NaAgIBr [R3m] by GGA-PBEsol → crystal density 5.160 g cm⁻³, avg. NN distance rNN 2.923 Å, lattice parameter along the a axis 4.295 Å, c-axis lattice parameter 20.41 Å, ⟨d⟩ from the I site to its 6 NNs 3.074 Å
LaGaSe3 [R3c] by GGA-PBE → crystal density 4.551 g cm⁻³, avg. NN distance rNN 2.482 Å, lattice parameter along the a axis 7.131 Å, c-axis lattice parameter 22.15 Å, shortest Ga nearest-neighbor distance 2.348 Å
C1 O1 Zr2 [R-3m] by GGA-PBE → crystal density 6.860 g cm⁻³, avg. NN distance rNN 2.305 Å, lattice parameter along the a axis 3.287 Å, c-axis lattice parameter 16.33 Å, ⟨d⟩ from the Zr site to its 6 NNs 2.337 Å
cubic BTO, ε_[110] = -0.5%, uniaxial by GGA-PBEsol → crystal density 6.166 g cm⁻³, avg. NN distance rNN 2.149 Å, shortest O–X distance (X in the first shell) 1.985 Å, d_max from O to its first coordination shell 1.992 Å, mean lateral strain ε_lat 0.115 %; vs experimental value: unstrained BaTiO3 (cubic, Pm-3m): density 6.017 g/cm³ (above 393 K)